Simulation summary

At the r2SCAN+U level, the (01-12) CoBaO₂ surface [P3₁21] (terminated by O over O and Co) shows an outward relaxation of surface O atoms relative to the slab center of -0.33 Å.